Simulation summary

Compound & Space group & Theory & Result \\
\hline
Ca1 Mg2 O6 Te1 & #146 & r²SCAN & computed VBM–CBM gap 3.86 eV \\
CsYbBr3 & Pm-3m & r²SCAN+rVV10 shifted to the HSE06 gap & static refractive index n(0) 1.76; optical permittivity ε$_{opt}$ 3.08; refractive index at a wavelength of 589 nm 1.80; Abbe value 19; threshold energy for direct absorption of 1 per micrometer 3.34 eV; computed onset energy in excess of the band gap E$_g$ 0.35 eV \\
YCuOS & Pmmn & r²SCAN & VB1–VB2 splitting 0.23 eV \\
N2 P1 S1 Ti4 & #187 & r²SCAN & plasma frequency ω$_p$ 3.88 eV; RMS Fermi velocity 4.19 ×10⁵ m/s; ρλ 14.3 ×10⁻¹⁶ Ω m²; smallest principal plasma frequency 3.67 eV; ω$_p$,max 3.98 eV; figure of merit ρλ along the optimal transport axis 13.6 ×10⁻¹⁶ Ω m² \\